We ran PET-OMat-S (machine-learned potential) on orthorhombic ordered Zr0.75Ti0.25TaGe (Amm2) and found that its atomic volume is 18.4 Å³ per atom.
We ran PET-OMat-S+D3(BJ) (machine-learned potential) on CsBr3 (Pnma) and found that its atomic volume is 39.5 Å³ per atom.